Computed values

When the (100) face of GaAu2MgBa in I-4m2, tetragonal (6.6 Å thick film) is calculated with r2SCAN+SOC, the work function is 3.22 eV.